Calculated properties

rev-vdW-DF2 run on Ti(CH3CH(CH3)O)3 adsorbed on Si-terminated C49-TiSi2(021) (axes a < c < b) finished: closest Ti(ads)–Si(surf) contact = 2.73 Å, minimum Ti-Ti bond length between adsorbate and surface = 2.84 Å, closest O(ads)–Si(surf) contact = 1.80 Å, longest C-C bond length in the adsorbate = 1.52 Å, longest intra-adsorbate Ti-O bond length = 2.03 Å, longest intra-adsorbate C-O bond length = 1.48 Å
rev-vdW-DF2 run on Ti(cyclo[CCHCHCHCH]) adsorbed on Si-terminated TiSi(210) (axes b < c < a) finished: closest Ti(ads)–Si(surf) contact = 2.41 Å, minimum Ti-Ti bond length between adsorbate and surface = 2.85 Å, closest C(ads)–Si(surf) contact = 1.93 Å, closest C(ads)–Ti(surf) contact = 2.45 Å, longest intra-adsorbate Ti-C bond length = 2.40 Å, longest C-C bond length in the adsorbate = 1.46 Å